| Crystal | Space group | Method | Calculated band gap [eV] |
|---|---|---|---|
| Sr2CaReO6 | P21/c | HSE06 | 0.98 |